First-principles data

- ordered Zn0.25Cd0.75O [P-43m, cubic], +2.25% uniaxial deformation along [001]: MACE-MPA-0 (machine-learned potential) strain energy per atom 0.757 meV atom⁻¹, uniaxial stress σ (positive in tension) 0.725 GPa
- perovskite KMgF3 [Pm-3m, cubic], +3% uniaxial deformation along [110]: PBE+D4 strain energy per atom 3.858 meV atom⁻¹, uniaxial stress σ (positive in tension) 3.039 GPa
- Y2GeSiO7 [Cm, monoclinic], -0.75% biaxial strain parallel to (010): MACE-MPA-0 (machine-learned potential) strain energy per atom 0.946 meV atom⁻¹, average in-plane stress (σxx + σyy)/2 (tensile > 0) -1.447 GPa
- Ag8Cu7Al [P3m1, trigonal], +0.75% uniaxial deformation along [11-20]: PBE strain energy per atom 0.123 meV atom⁻¹, uniaxial stress σ (positive in tension) 0.524 GPa
- Au2In3Sb [R3m], -0.75% biaxial strain in the (0001) plane: PET-OMAD-S (machine-learned potential) strain energy per atom 0.506 meV atom⁻¹, average in-plane stress (σxx + σyy)/2 (tensile > 0) -0.470 GPa
- W2MoSi6 [C222], +2.4% biaxial strain in the (001) plane: PET-MAD-S 1.6 (machine-learned potential) strain energy per atom 17.86 meV atom⁻¹, average in-plane stress (σxx + σyy)/2 (tensile > 0) 8.536 GPa
- Fe2S3 [R-3c, rhombohedral], +3% uniaxial deformation along [0001]: PBE strain energy per atom 6.614 meV atom⁻¹, uniaxial stress σ (positive in tension) 4.571 GPa
- PtFeCo3Ni3 [P4mm], -1% biaxial strain in the (001) plane: EAM (force field) strain energy per atom 0.949 meV atom⁻¹, average in-plane stress (σxx + σyy)/2 (tensile > 0) -1.395 GPa
- ordered AlP0.25Sb0.25As0.5 [I-4, tetragonal], +1.6% biaxial strain parallel to (001): PBEsol strain energy per atom 3.693 meV atom⁻¹, average in-plane stress (σxx + σyy)/2 (tensile > 0) 1.560 GPa
- Hf6CN3 [Pm, monoclinic], +1.5% biaxial strain parallel to (100): r²SCAN (remark: doubtful) strain energy per atom 9.356 meV atom⁻¹
- YAlO3 [R-3, rhombohedral], +1% biaxial strain parallel to (0001): PBEsol strain energy per atom 2.446 meV atom⁻¹, average in-plane stress (σxx + σyy)/2 (tensile > 0) 3.726 GPa
- ordered Ba0.5Sr0.5TiO3 [Fm-3m, cubic], +1.6% uniaxial deformation along [001]: PET-OMat-S (machine-learned potential) strain energy per atom 2.279 meV atom⁻¹, uniaxial stress σ (positive in tension) 3.537 GPa